Computed values

BaCaO2 [P6_3/mmc] by DFT (PBE) => average volume per atom 17.3 Å3/atom
Na2TiO3 [C2/c] by r2SCAN meta-GGA => calculated lowest direct bandgap 3.82 eV
CoS4 [P-1] by the learned potential PET-OMATPES, at its own relaxed structure and not DFT's => MLFF-relaxed volume 22.70 Å3/atom, E_form (relaxed and evaluated with an ML potential) -0.216 eV per atom, ΔE_hull from MLFF-only structural relaxation 57 meV atom⁻¹
SrNi3O6 [P2/m] by r2SCAN meta-GGA => density ρ 4.84 g/cm^3, cohesive energy 4.76 eV per atom